Calculated properties

derived from G0W0 with the Bethe-Salpeter equation (from r²SCAN) and from G0W0@r²SCAN run on GaOF in Pnma finished: E_b/E_g,dir (lowest singlet exciton, minimum direct G0W0 gap) = 8.7 %
derived from G0W0 with the Bethe-Salpeter equation (from r²SCAN) and from G0W0@r²SCAN run on BSe2 in P2_1/c finished: E_b/E_g,dir (lowest singlet exciton, minimum direct G0W0 gap) = 22.3 %